Computed values

ordered Na$_{0.5}$Li$_{0.5}$CuHf$_2$Se$_5$ [Amm2, No. 38]
functional: PBE
remark: doubtful
CBM effective mass: 0.54 m_e

ordered BiTa$_{0.5}$Nb$_{0.5}$O$_4$ [Pm, No. 6]
functional: PBEsol
CBM effective mass: 1.07 m_e

K2NaN9 [C2/m]
functional: PBEsol
CBM effective mass: 1.41 m_e

ordered Al$_{0.875}$Ga$_{0.125}$Te$_{0.5}$Se$_{0.5}$ [R3m, No. 160]
functional: LDA
CBM effective mass: 0.25 m_e